Computed values

compound; case; theory; remark; result
the gas-phase reaction GeF2Cl2 → GeF2Cl + Cl; -; PBE0-D3(BJ); -; "DH_298 (bond dissociation enthalpy) 377.9 kJ/mol; reaction entropy at 298 K and 1 bar 146 J/(mol K)"
gaseous B(OH)2; -; PBE0-D3(BJ); -; "dipole moment 1.55 D; HOMO eigenvalue -5.85 eV; calculated HOMO–LUMO gap 4.39 eV; vibrational zero-point energy 83.4 kJ/mol; standard molar entropy S°_m(298 K) 253 J/(mol K); ω of the strongest IR band (harmonic) 1472 cm^-1"
SiF4(ads) on Si-terminated t-MoSi2(112) (F precoverage = 14.5 nm⁻²); 1.24 nm² cell; r2SCAN+rVV10//rev-vdW-DF2; "the same calculation in rev-vdW-DF2 missed its lab check on clean surfaces; the surface itself rearranges; the layer rearranges into a lower form than its reference; the layer has a lower arrangement that the search missed; may include a further rebuilding of the surface"; "binding energy to the surface (negative if bound) -0.40 eV; adsorption energy difference from the bare surface (positive if weaker) -0.14 eV"
zinc-blende BN; Cu on B's site, charge -2, no free-carrier scattering, 1e20 defects/cm³, 300 K, relaxation-time approximation; PBEsol (partly with r2SCAN force constants) + T-matrix and Boltzmann transport; "the same calculation in r2SCAN missed its lab check on dopants that give free carriers; the defect's scattering is probably a little low; from a small supercell, whose images affect the defect strongly"; "phonon frequency f_50 at 50% of the accumulated κph 10 THz; phonon mean free path at 50% cumulative thermal conductivity 110 nm"
V_O + N near the interface of a-SiO2 on a-InGaZnO4 (model 2); 0.5 Å into the amorphous SiO2 from interface 2; hybrid DFT (HSE06); one site in one model; "net spin polarization N↑ − N↓ in charge state 0 1 μB; shortest bond length of the N atom, to Si, charge state 0 1.728 angstrom; intrinsic atomic orbital (IAO) partial charge of N in charge state 0 -1.07 e; largest Hirshfeld-projected spin on any one atom, an N atom, charge state 0 0.76 μB"
pair of neutral Co and Ag atoms in vacuum; lowest electronic state found, relative to the separate atoms; scalar-relativistic ωB97M-V; not checked against measurements; "interaction potential at an internuclear distance of 1.3 Å 35.77 eV; interaction potential at an internuclear distance of 1.4 Å 23.20 eV; interaction potential at an internuclear distance of 1.5 Å 14.83 eV; interaction potential at an internuclear distance of 1.6 Å 9.223 eV; interaction potential at an internuclear distance of 1.8 Å 2.855 eV; interaction potential at an internuclear distance of 2 Å 0.156 eV"
B2 LuRh; r2SCAN structure; r2SCAN+SOC; -; ρ₀λ product (constant mean free path approximation) 17.0 ×10⁻¹⁶ Ω m²
a-InGaZnO4 (cooling rate 3 K/ps); Zn atom (bonded to 4 O at 1.95 to 2.02 Å), defect-free, quenched sample 7; r2SCAN with semicore states; "such values missed their lab check; a learned potential made the glass"; electric quadrupole interaction constant C_Q(⁶⁷Zn) 9.8 MHz